DFT results

Within r2SCAN, Zn at the Cu(111)/β-Si₃N₄(0001) coincidence interface (most stable site, one solute atom per 0.50 nm², matched at 9:1 surface cells, rotated by 0°, Si3N4 strained by -0.3% and -0.3%) (remark: an idealized interface, with no sites tried inside the Si3N4) is found to have a nearest Cu neighbor distance of the Zn solute of 2.50 Å, a Bader charge of the Zn solute of 0.24 e and a Voronoi cell volume of the Zn solute of 13.4 Å³.
Within r2SCAN, Zn dopant at the fcc-Cu Σ17[001](410) STGB (most stable site, one solute atom per 0.79 nm²) is found to have a nearest Cu neighbor distance of the Zn solute of 2.59 Å, a Bader charge of the Zn solute of 0.34 e and a Voronoi cell volume of the Zn solute of 14.7 Å³.
Within r2SCAN, Zn segregant at the Ta-terminated Cu(111)/WC-type TaN(0001) coincidence interface (most stable site, one solute atom per 0.66 nm², matched at 4:3 surface cells, rotated by 30°, TaN strained by -0.6% and -0.6%) (remark: an idealized interface, with no sites tried inside the TaN) is found to have a nearest Cu neighbor distance of the Zn solute of 2.37 Å, a nearest Ta neighbor distance of the Zn solute of 2.85 Å, a Bader charge of the Zn solute of 0.01 e and a Voronoi cell volume of the Zn solute of 12.5 Å³.